Computed values

Q: What does r2SCAN meta-GGA give for the (100) face of Mg2Ge3O8 (space group #12) (4.9 Å film)?
A: The electron affinity is 1.5 eV.